- cadmium germanium nitride [Pna21, orthorhombic], (010) slab, 10.3 Å thick layer: PBEsol surface energy 1.56 J/m²
- intermetallic Sr2PdAg [P4/mmm, tetragonal], (110) slab, 7.9 Å thick layer: PET-OMAD-S (machine-learned potential) surface energy 0.55 J/m²
- intermetallic Mg3Zn2In [P4/mmm, tetragonal], (110) slab, 9.2 Å thick layer: HSE06 (remark: doubtful: it includes the strain energy of another functional's geometry) surface energy 0.71 J/m²
- potassium aluminum fluoride K2AlF6 [P-3m1, trigonal], (11-20) slab, 11.2 Å thick layer: r2SCAN surface energy 0.39 J/m²
- intermetallic TiRhPtAu [I-4m2, tetragonal], (100) slab, 11.9 Å thick layer: PBEsol surface energy 2.31 J/m²
- europium platinum germanide EuPtGe [P213, cubic], (001) slab, 9.7 Å thick layer: PBEsol (remark: doubtful: the cells may differ in a second way, such as a distortion that only some of them made, so their differences needn't come from the stated change) surface energy 1.23 J/m²
- intermetallic Sr2Ga3 [Fdd2, orthorhombic], (100) slab, 10.4 Å thick layer: SG4 (remark: doubtful: it includes the strain energy of another functional's geometry) surface energy 0.79 J/m²
- intermetallic Pt3PdNi4 [P4mm, tetragonal], (110) slab, 3.8 Å thick layer: HSE06 (remark: doubtful: it includes the strain energy of another functional's geometry) surface energy 1.81 J/m²
- hafnium carbide Hf2C [R-3m, rhombohedral], (11-20) slab, 4.9 Å thick layer: r2SCAN surface energy 2.90 J/m²
- intermetallic Ta4FeZn [P4/mcc, tetragonal], (101) slab, 7.8 Å thick layer: vdW-DF3-opt1 (remark: doubtful: it includes the strain energy of another functional's geometry) surface energy 2.77 J/m²
- intermetallic TaW2Mo8 [C2/m, monoclinic], (110) slab, 4.1 Å thick layer: PBEsol surface energy 3.40 J/m²
- Sr6N2OF3 [C2/m, monoclinic], (010) slab, 5.6 Å thick layer: PBEsol surface energy 1.00 J/m²
- intermetallic CaMgIn [Pnma, orthorhombic], (100) slab, 7.7 Å thick layer: PBEsol surface energy 0.82 J/m²
- rock salt neptunium monoselenide, (110) slab, 10.1 Å thick layer: r2SCAN (remark: doubtful: the cell isn't fully relaxed) surface energy 0.68 J/m²
- CuZnGaSe3 [Cm], (010) surface, 7.9 Å film: r2SCAN+rVV10 (remark: doubtful: it includes the strain energy of another functional's geometry) surface energy 0.52 J/m²
- rubidium sodium phosphide Rb2NaP [P63/mmc, hexagonal], (10-10) slab, 9.1 Å thick layer: r2SCAN surface energy 0.37 J/m²